First-principles data

short-circuited W(110)/Hf₀.₅Zr₀.₅O₂(001)/W(110) capacitor with a polar Pca2_1 film, 8 cation planes thick, ordered alloy, bcc W strained to fit the film, abrupt single-domain model, polarization counted from cubic fluorite, polarized from bottom to top, with one added H atom in the bottom electrode, one per 79 Å², neutral cell by LDA on r2SCAN+rVV10 geometries (remark: not checked against measurements) → E_f of the added H vs. H₂ at 0 K (uncorrected) 0.25 eV